DFT results

Ti$_{4}$N$_{3}$ (space group I4/mmm), (100) surface, 10.4 Å film
functional: GGA-PBEsol
computed bandgap energy: 0.00 eV

Ta$_{2}$AlC MAX phase, Ca$_\text{Ta}$ center, 1 in 16
functional: r²SCAN
DOS within ~0.4 eV of E$_{F}$: 0.282 states/eV per atom